Simulation summary

Task: estimate the DFT (r2SCAN) result for a CoMnPrSi2(001) slab (space group I-4m2).
Answer: surface formation energy 1.65 J/m^2

Q: What does hybrid DFT (HSE06) give for CdLiCl3 (space group P2_1/m)?
A: The computed energy gap is 5.23 eV.